First-principles data

β-Ag2Te (0 1 0) [P21/c] (8.8 Å slab) was studied in PBEsol, where its mean NN distance equals 2.724 Å, its distance between the top and bottom atomic planes of the slab equals 7.927 Å and its shortest nearest-neighbor distance equals 2.693 Å. Nb2Mo3 (1 1 0) [C2/m] (12.7 Å slab) was studied in r2SCAN, where its mean NN distance equals 2.678 Å, its distance between the top and bottom atomic planes of the slab equals 11.59 Å and its shortest nearest-neighbor distance equals 2.577 Å. La4N2S3 (1 0 0) [Pnnm] (6.8 Å slab) was studied in PBE, where its mean NN distance equals 2.519 Å and its shortest nearest-neighbor distance equals 2.282 Å. The (100) surface of Ag2NiSn [Pmn21] (6.8 Å film) was studied in PBEsol, where its mean NN distance equals 2.712 Å, its distance between the top and bottom atomic planes of the slab equals 4.853 Å and its shortest nearest-neighbor distance equals 2.591 Å.